Hf₂Zr₄C₃N₃ (C2/m) by PBE (remark: doubtful: it includes the strain energy of another functional's geometry) => Zr₂CN–Hf₂CN mixing energy (C2/m endmembers as reference) 2.966 meV/atom
Y₄AlGaN₆ (R3) by PBE => mh* (harmonic average over directions) 0.965 m_0
wurtzite SnC, (11-20) surface, H-passivated thin film, t = 7.1 Å by PBE0@PBE => EA 1.34 eV
WSO₆ (R-3) by LDA => aggregate shear-wave velocity VS 4.708 km/s, ΘD (elastic) 721.1 K
PbSiGe2 (P3m1), neutral Ge vacancy (next to 1 Pb and 3 Si), 32-atom cell by r2SCAN => density of states within about 0.4 eV of the Fermi energy 0.268 states/eV per atom
Sn₃GeO₈ (Pmm2), neutral Sn monovacancy (V_Sn) (site 6 of 6), 24-atom host supercell by PW91 => total spin magnetic moment of the cell 3.995 Bohr magnetons, maximum local spin moment 0.452 Bohr magnetons
ScNbC₂ (R-3m), (10-10) surface, t_film = 3.7 Å by PBE (remark: doubtful: it includes the strain energy of another functional's geometry) => E_surf 2.59 J/m²
In₄GaSb₅ (Imm2), (100) surface, t_film = 4.6 Å by WC => EA 3.59 eV
WGeSi (C2/m), (001) surface, t_film = 6.0 Å by PBEsol => E_surf 1.71 J/m²
hexagonal CdTe, (10-10) surface, t_film = 16.2 Å by PW91 => EA 4.11 eV [experiment: CdTe (cubic, F-43m): electron affinity = 4.28 eV]
CoPdGeSi (P2₁), (100) surface, t_film = 14.1 Å by PBEsol => E_surf 1.04 J/m²
ZrMo3Te8 (Pm), P substituting for Te (site 3 of 8), 1 in 16 by r2SCAN+D3(BJ) => lattice parameter a 6.551 Å, lattice constant b 3.488 Å, c-axis lattice parameter 13.65 Å, doped-site bond distance d_avg, averaged over the 3 nearest neighbours 2.475 Å, volumetric strain based on volume per atom -0.235 %
InGaN₂ (P3m1), Hg dopant on an In site (Hg_In), 1 in every 9 substituted by SCAN => total spin magnetic moment of the cell 1 Bohr magnetons, maximum local spin moment 0.174 Bohr magnetons
LaIn3 (Pm-3m) by LDA => density of states within about 0.4 eV of the Fermi energy 0.471 states/eV per atom
wurtzite AlN (P6₃mc), (11-20) surface, t_film = 6.3 Å by PBE => EA 3.06 eV [experiment: AlN (wurtzite, P63mc): electron affinity = 1.9 eV (298 K)]
K₃AuSi₃Ge (Pmn2₁) by optB88-vdW (remark: doubtful: it includes the strain energy of another functional's geometry) => ΔEf -0.20 eV atom⁻¹